B4 zinc monoxide, vacancy–Mg complex (V_Zn–Mg_Zn), charge -1, spin 1/2, about Cs symmetry, nucleus: Zn with 4 O at 1.96 to 1.99 Å, 4.81 Å from the atom with the most spin, mean of 2 alike; HSE06 hybrid DFT (remark: the isotropic part lacks core polarization); principal component of A(⁶⁷Zn) with the smallest absolute value: -0.85 MHz; middle ⁶⁷Zn A-tensor principal value (ordered by magnitude): -1.65 MHz; ⁶⁷Zn principal hyperfine coupling constant (largest in magnitude): -1.85 MHz
InGaZnO4 (space group P2/m), W on In's site next to a vacancy of In, Ga and Zn ordered in rows, charge +2, spin 1, on the In site with 6 O at a mean 2.19 Å and the In site with 6 O at a mean 2.19 Å, about C2 symmetry, nucleus: Zn with 5 O at 1.95 to 2.18 Å, 2.04 Å from the atom with the most spin, mean of 2 alike; HSE06 hybrid DFT (remark: the isotropic part lacks core polarization); principal component of A(⁶⁷Zn) with the smallest absolute value: -7.57 MHz; middle ⁶⁷Zn A-tensor principal value (ordered by magnitude): -10.8 MHz; ⁶⁷Zn principal hyperfine coupling constant (largest in magnitude): -12.0 MHz